According to vdW-DF-C09, SrRu2BGe2 (P4/mmm, no. 123) has an electronic DOS in a window of about ±0.2 eV centered on the Fermi energy of 0.359 states/eV per atom.
According to r2SCAN+SOC, ZrPdIn (P6_3/mmc, no. 194) has an electronic DOS in a window of about ±0.2 eV centered on the Fermi energy of 0.494 states/eV per atom.
At the HSEsol level, D022 NbAl3 shows a V/N of 15 Å3/atom.
At the rev-vdW-DF2 level, BaCaPH (P6_3mc, no. 186) shows a lowest zone-center optical phonon frequency (negative if imaginary) of 60.90 1/cm.
According to PBEsol+DMFT, CaIrMnSi2 (I-4m2, no. 119) has a maximum long-time d-shell magnetic moment in the paramagnetic phase of 2.482 Bohr magnetons and a max. instantaneous d moment of 2.897 Bohr magnetons.
According to PET-OMAD-S (machine-learned potential), ordered WSi0.75Ge1.25 (Imm2, no. 44) has a V/N of 14 Å3/atom.
According to r2SCAN, InAl2BAs4 (P3m1, no. 156) has a formation energy of -0.2 eV/atom.
At the PBEsol level, Au2Ni3AgIn2 (C222, no. 21) shows a formation energy of 0.0 eV/atom.
At the r2SCAN level, ordered Zn0.25Cd0.75SbP (P1, no. 1) shows a conduction-band effective mass of 0.21 m_e.
According to PBEsol+SOC, Cu2CoI4 (I-42m) has a net magnetic moment μ of 0.0 μ_B/atom.
At the vdW-DF2 level, LaMoO4 (C2/c, no. 15) shows a net magnetic moment μ of 0.2 μ_B/atom.
According to PBEsol, Ga5In3N8 (P3m1) has a conduction-band effective mass of 0.07 m_e.
According to PET-OMat-S (machine-learned potential), TiIr5 (Cmmm, no. 65) has a formation energy of -0.5 eV/atom.
According to LDA, RhSc3S6 (R-3, no. 148) has a calculated energy band gap of 0.6 eV.
According to PBEsol, Ti2C (P-3m1, no. 164) has an intrinsic resistivity at 300 K of 22 uOhm cm.
According to r2SCAN, CdAlPS (R3m, no. 160) has a calculated energy band gap of 2.3 eV.